First-principles data

According to HSE06, intermetallic WNbRuCu in P2/m, no. 10 has a formation energy of 0.09 eV/atom.
According to HSE06, the vanadium tungsten tantalum oxide VWTaO₆ in P4₂nm, no. 102 (remark: not the ground state; doubtful: it includes the strain energy of another functional's geometry) has a formation energy of -2.48 eV/atom.